GGA-PBEsol run on Fe2Si in P63/mmc finished: electronic DOS in a window of about ±0.2 eV centered on the Fermi energy = 0.988 states/eV per atom, spin polarization ratio near the Fermi energy = -39.59 %, highest spin magnetic moment among all atomic sites = 2.037 μB